Computed values

## *CCHCHCHC(C)CHC → *CCHC(C)CHCHCC + *H over Ru(0001)
RPBE//rev-vdW-DF2 results
E_a from the adsorbed reactant: 1.35 eV